Simulation summary

Within r²SCAN, Dy3 In14 Mo4 S32 (R3m) is found to have a volume of 22.8 Å3/atom.
Within r2SCAN+U, LiMg3MoO5 (P2) is found to have a max. atomic moment of 1.65 μ_B and a μ_0M_s of 0.00 T.